Simulation summary

DD-PBE0 on HSE06 geometries predicts that a magnesium vacancy (V_{Mg}) in rock-salt magnesia (charge +1, spin 3/2, about C2v symmetry, nucleus: Mg with 6 O at 2.01 to 2.23 Å, 2.23 Å from the atom with the most spin, mean of 3 alike) (remark: HSE06, which gave the structure, may spread the hole too far) has a ²⁵Mg nuclear quadrupole coupling constant of 6.71 MHz and a ∫(ρ↑ − ρ↓) dV over the atom's Voronoi cell of 0.009 electrons.